DFT results

Formula	Symmetry	System	Method	Remark	Largest single-site spin moment (m_max) [μ_B]
Pd9NiAg2	P4/mmm	-3% biaxial strain parallel to (001), zero out-of-plane strain	r²SCAN	doubtful: the k-mesh, or the interpolation on it, may be too coarse	1.018